Computed values

HSE gives Cd(Ir) in CuAu-type NbIr (1-in-16 replacement) a near-Fermi-level density of states (DOS, window half-width ≈ 0.4 eV) of 0.589 states/eV per atom.